Simulation summary

At the WC level, a neutral P-on-Al antisite (site 2 of 3) in Ga2Al3P4As (space group Cm) (30-atom cell, from the pure elements) (remark: doubtful: it includes the strain energy of another functional's geometry) shows an E_f of 2.95 eV.
According to PET-OMat-S (machine-learned potential), a neutral Be vacancy (site 3 of 3) in monoclinic Be₅Pd (space group Cm, monoclinic) ((110) biaxial strain ε = -0.5%, 36-atom cell, Pd-rich limit) has an E_f of 1.16 eV.
At the PET-OMat-S (machine-learned potential) level, a neutral Ga-on-P antisite in AlGa3AsP3 (space group R3m) (32-atom cell, from the pure elements) shows an E_f of 2.58 eV.
According to GGA-PBEsol, a neutral Cu vacancy in tetragonal Al₄CuRu (space group P4/mmm, tetragonal) (24-atom simulation cell, with respect to the elemental phases) has an E_f of 1.19 eV.
At the PBEsol+D3(BJ) level, a neutral Mg vacancy (site 2 of 3) in MgZnO2 (space group C2) (36-atom cell, from the pure elements) (remark: doubtful: it includes the strain energy of another functional's geometry) shows an E_f of 8.76 eV.
According to MACE-MPA-0 (machine-learned potential), a neutral Nb vacancy (site 1 of 3) in orthorhombic N₄Nb₃Ta (space group Pmm2, orthorhombic) (32-atom simulation cell, with respect to the elemental phases) has an E_f of 2.37 eV.
At the GGA-PBEsol level, a neutral Sr vacancy in cubic NbO₆Sr₂Ti (space group Fm3̄m, cubic) (30-atom simulation cell, with respect to the elemental phases) shows an E_f of 3.57 eV.
At the PET-OMAD-S (machine-learned potential) level, neutral antisite N on the C sublattice in tetragonal CHfNTi (space group P4/mmm, tetragonal) (biaxial ε∥ = -1%, (001) plane in the ordered lattice's basis, cell size 32 atoms, μi at pure-element values) shows an E_f of -1.88 eV.
According to PET-OMAD-S (machine-learned potential), a neutral Si self-interstitial in triclinic C₄Ge₂Si₅Sn (space group P1, triclinic) (24-atom simulation cell, with respect to the elemental phases) has an E_f of 3.37 eV.
According to DFT-LDA, a neutral Zn vacancy in double perovskite Ba₂MoO₆Zn (40-atom simulation cell, with respect to the elemental phases) (remark: doubtful: it includes the strain energy of another functional's geometry) has an E_f of 6.30 eV.
At the GGA-PBEsol level, a neutral Te vacancy (next to 4 Hg) in trigonal Hg₂MgTe₃ (space group P3m1, trigonal) (24-atom simulation cell, with respect to the elemental phases) shows an E_f of 1.41 eV.
According to PET-MAD-S 1.6 (machine-learned potential), a neutral Ti vacancy in CsCl-type RuTi (Ru-rich environment, 32 atoms per supercell) has an E_f of 2.15 eV.
According to GGA-PBEsol, a neutral Al vacancy (site 2 of 6) in monoclinic Al₆AsP₅ (space group Pm, monoclinic) (24-atom simulation cell, with respect to the elemental phases) has an E_f of 4.81 eV.
At the GGA-PBEsol level, neutral antisite Sn on the Hf sublattice in orthorhombic HfO₄Sn (space group Cmmm, orthorhombic) (biaxially strained by -0.75% in the (001) plane (tetragonal {001}), cell of 24 atoms, relative to the elemental phases) (remark: doubtful) shows an E_f of 5.69 eV.
According to r²SCAN, a neutral Ge-on-Sn antisite (site 2 of 3) in Sn5Ge7 (space group C2) (24-atom cell, Sn-rich) (remark: doubtful: the reference from which the result counts may be unsound) has an E_f of -0.22 eV.
At the PET-OMat-S (machine-learned potential) level, a neutral Al vacancy (4-fold site) in SrAl4 (space group I4/mmm) (45-atom cell, Al-rich) shows an E_f of 1.02 eV.